Calculated properties

rev-vdW-DF2 predicts that N2H4 on acac-precovered Ir(211) (1.6 acac/nm²) (1.82 nm² cell, acac: acetylacetonate) (remark: the layer rearranges into a higher form than its reference, and a lower one may exist; the layer has a lower arrangement that the search missed; the search may have missed a lower arrangement of the layer) has a net Bader charge on the adsorbate of 0.35 e, a work function change on adsorption of -0.49 eV and a highest harmonic wavenumber of the adsorbate of 3387 cm-1.

r2SCAN ΔSCF on HSE06 geometries gives an O atom (bonded to 3 Al at 1.78 to 1.91 Å; 5.5 Å into the amorphous Al2O3 from the interface) in a stack of amorphous HfO2 on amorphous Al2O3 (remark: atoms' shifts narrowly missed their lab check; one small model of the interface) a core-level O 1s binding-energy shift (relative to the mean line inside the amorphous Al2O3) of 0.08 eV.

HSE06 predicts that Zn on Al's site next to Zn on Al's site in wurtzite AlN (space group P63mc) (charge 0, spin 1, about Cs symmetry, nucleus: Al with 4 N at 1.87 to 1.90 Å, 1.87 Å from the atom with the most spin, mean of 2 alike) (remark: sensitive to the k-mesh; the isotropic part lacks core polarization) has a principal ²⁷Al hyperfine value (smallest in size) of -12.1 MHz, a principal ²⁷Al hyperfine value (middle in size) of -13.6 MHz and a principal ²⁷Al hyperfine value (largest in size) of -13.8 MHz.

HSE06 predicts that the Si-Si pair (Si_B–Si_B) in BN (space group F-43m) (in its lowest form at each charge) (remark: not checked against measurements) has a lowest principal value of the elastic dipole (positive if it expands the crystal) (charge +1, Fermi level at the valence band top) of 28.1 eV, a middle principal value of the elastic dipole (positive if it expands the crystal) (charge +1, Fermi level at the valence band top) of 37.4 eV and a highest principal value of the elastic dipole (positive if it expands the crystal) (charge +1, Fermi level at the valence band top) of 38.9 eV.

PBEsol on HSE06 geometries predicts that Au replacing Al in alpha-Al2O3 (space group R-3c) (charge -1, spin 1/2, about C1 symmetry, nucleus: O with 3 Al at 1.77 to 1.88 Å and 1 Au at 2.15 Å, 2.15 Å from the atom with the most spin) has an isotropic ¹⁷O hyperfine coupling a of 3.57 MHz, an axial ¹⁷O hyperfine coupling b (A∥ = a + 2b) of 0.64 MHz, a quadrupole coupling eQVzz/h of ¹⁷O of 1.87 MHz and a net spin on the atom (in its Voronoi cell) of -0.002 electrons.

r2SCAN gives the polar Pca2₁ phase of Hf0.5Zr0.5O2 with 18.8 cat.% Tb and compensating vacancies on 4.69% of O sites (stress-free, one quasi-random Hf13Zr13Tb6O61 cell) (remark: not checked against measurements; the polar phase is strongly distorted; a more distorted form of the stress-free polar phase is lower) a lattice constant a of 5.265 Å, a lattice constant b of 5.147 Å and a lattice constant c of 5.159 Å.

r2SCAN on HSE06 geometries gives the Sr-W pair (Sr_Hf–W_Hf) in ordered Hf0.5Zr0.5O2 (space group Pc) (polar orthorhombic phase, Hf and Zr in alternate (001) planes, charge -2, spin 1, about C1 symmetry, nucleus: Zr with 7 O at 2.04 to 2.25 Å, 3.43 Å from the atom with the most spin) (remark: hardly checked against measurements for such a metal; the isotropic part lacks core polarization; in a test radical the isotropic part was over 25% off the all-electron value) an axial ⁹¹Zr hyperfine coupling b (A∥ = a + 2b) of 0.27 MHz.

r2SCAN on HSE06 geometries predicts that the Hf-Cu pair (Hf_Si–Cu_i) in alpha-quartz O2Si (space group P3221) (charge 0, spin 1/2, about C1 symmetry, nucleus: Cu with 2 O at 2.14 to 2.17 Å and 1 Hf at 2.61 Å, part of the defect and with the most spin) (remark: transition-metal guests' couplings missed their lab check; this charge is never the stable one; the orbital term is left out, and may be large) has an axial ⁶³Cu hyperfine coupling b (A∥ = a + 2b) of 24.1 MHz.

HISS predicts that As replacing O in c-In2O3 (net spin 0 μB at charge +5 and 1 μB at charge +4, in a metastable form at charge +5) (remark: it has rearranged away from the named sites; one charge is never the lowest (negative U); an unsure charge correction; from an extrapolated curve; such values missed their lab check) has a relaxation energy (charge +4, from the geometry of charge +5) of 2.81 eV.

r2SCAN predicts that the bound Cl–vacancy pair, with the vacancy on the Ni site, in nickel silicide (Ni2Si) (space group Pnma) (the lowest of the inequivalent Ni sites, Cl next to 8 Ni, one Si atom moved from its own site to a site of Ni) (remark: not checked against measurements; the small cell strains the interstitial, raising its energy; includes the vacancy's move to another kind of site) has a binding energy of interstitial Cl to the vacancy (positive if they attract, without zero-point energy) of 2.30 eV and a binding energy of interstitial Cl to the vacancy (positive if they attract, with zero-point energy) of 2.31 eV.

ωB97M-V/SMD//B3LYP-D4 gives NH2O⁻-induced splitting of SiH(GeH3)2-GeH3 (SiGe model cluster) at its Si–Ge bond under aqueous conditions (3 further explicit waters, etchant at 1 mol/L, associative path) (remark: this method missed its lab check) an electronic energy of the reactant complex relative to the separated reactants of -30.4 kJ/mol, an electronic energy of the first intermediate relative to the separated reactants (adduct) of -53.2 kJ/mol, an electronic energy of the second intermediate relative to the separated reactants (with the bond broken and a new group on the center) of -39.8 kJ/mol, an electronic energy of the third transition state relative to the separated reactants (H transfer) of 19.1 kJ/mol and an electronic energy of the product complex relative to the separated reactants of -102.7 kJ/mol.

PBEsol ΔSCF on r2SCAN+rVV10 geometries predicts that a C atom (bonded to 3 H and Hf, and to 3 Ru of the surface) of intact adsorbed HfCp2Me2 on clean Ru(0001) (coverage 0.99 per nm²) (remark: its lab check passed, but had no case like this; partly dissociated, with a bond stretched by over 18%) has a core-level C 1s binding energy (from the Fermi level, calibrated to one measured line) of 284.97 eV.

r2SCAN+rVV10 predicts that SrTiO3 (perovskite, 8 f.u. cell, 6 Ca in place of Sr, 6 Zr in place of Ti) (one quasi-random cell, stress-free, space group P1, pseudocubic axes a ≤ b ≤ c) (remark: not checked against measurements) has a lattice constant a of 3.971 Å, a lattice constant b of 3.976 Å, a lattice constant c of 4.005 Å and a volume per formula unit of 63.23 Å³.

binary-encounter-Bethe (BEB) theory on G0W0 levels//ωB97X-D3(BJ) gives gaseous MoHF4 (name: tetrafluorohydridomolybdenum) (remark: not checked against measurements) an electron-impact ionization rate coefficient (Maxwellian electrons, kT = 2 eV) of 5.2e-17 m³/s, an electron-impact ionization rate coefficient (Maxwellian electrons, kT = 3 eV) of 6.3e-16 m³/s, an electron-impact ionization rate coefficient (Maxwellian electrons, kT = 5 eV) of 6e-15 m³/s and an electron-impact ionization rate coefficient (Maxwellian electrons, kT = 10 eV) of 4.3e-14 m³/s.

r2SCAN gives an O atom (bonded to 3 Ga; 2.69 Å from the defect) at an O vacancy holding two H (charge +2; as one H on metal and a hydroxyl; the missing O was bonded to 2 Ga and 1 Zn; nearest metals Ga at 1.8 Å, Ga at 2.1 Å, Zn at 2.5 Å, Ga at 2.9 Å and Ga at 3.1 Å) in amorphous ternary oxide containing gallium and zinc in a mole ratio of 5 to 1 (remark: such values missed their lab check; a learned potential made the glass) a quadrupole coupling C_Q of ¹⁷O of 6.36 MHz and a field-gradient asymmetry η of 0.45.

r2SCAN on HSE06 geometries predicts that a substitutional W atom in cubic diamond (C) (charge -1, spin 1/2, about D2d symmetry, nucleus: W with 12 C at 1.86 to 2.60 Å, part of the defect and with the most spin) (remark: transition-metal guests' couplings missed their lab check; the orbital term is left out, and may be large; the isotropic part lacks core polarization; in a test radical the isotropic part was over 25% off the all-electron value) has an axial ¹⁸³W hyperfine coupling b (A∥ = a + 2b) of 16.9 MHz.